Calculated properties

Cd2SSe [#160], P_Se, site fraction 1/7 by PBE+D3 (remark: doubtful: it includes the strain energy of another functional's geometry) => substitution energy E_sub 1.95 eV
InN4Sc3 [#166], O_N (next to 3 In and 3 Sc), site fraction 1/16 by LDA (remark: doubtful: it includes the strain energy of another functional's geometry) => substitution energy E_sub -2.76 eV
zinc-blende GaSb [F-43m], Sn substituting for Sb, 1 in 16 by PBE+D3(BJ) (remark: doubtful: it includes the strain energy of another functional's geometry) => substitution energy E_sub 0.47 eV
aurostibite (gold diantimonide), Ge_Sb, site fraction 1/16 by PET-OMat-S (machine-learned potential) => substitution energy E_sub 0.13 eV
O3-type sodium thiochromite, I_S, site fraction 1/14 by PBEsol => substitution energy E_sub 1.72 eV
LuRu2Si2 [#139], Ni_Si, site fraction 1/10 by PET-OMat-S (machine-learned potential) => substitution energy E_sub 2.27 eV
Mo2SSe3 [#187], Cl_S, site fraction 1/6 by PBE+D3(BJ) => substitution energy E_sub 1.26 eV
8H-zinc monosulfide [#186], Cl_S (site 1 of 4), site fraction 1/24 by SevenNet-0 (machine-learned potential) => substitution energy E_sub 0.17 eV
MgO2Zn [#47], Cu_Mg (site 1 of 2), site fraction 1/12 by PET-OMat-S (machine-learned potential) => substitution energy E_sub 4.81 eV
SiGe [Imm2], Al substituting for Si (site 1 of 3), 1 in 15 by PBE (remark: doubtful: it includes the strain energy of another functional's geometry) => substitution energy E_sub 0.55 eV
AlGaInP3 [#156], Sn_In, site fraction 1/4 by r2SCAN+D3(BJ) (remark: doubtful: it includes the strain energy of another functional's geometry) => substitution energy E_sub 1.50 eV
C3GeO8 [#5], Al_C (site 2 of 2), site fraction 1/6 by LDA (remark: doubtful: it includes the strain energy of another functional's geometry) => substitution energy E_sub -4.33 eV